DFT results

PBEsol predicts that F solute at the Σ13 (510)/[001] symmetrical tilt grain boundary of bcc W (one solute atom per 0.77 nm²) (remark: the same calculation in r2SCAN missed its lab check) has an energy change on moving the solute from a substitutional site in bulk W to the most stable segregation site of -3.45 eV.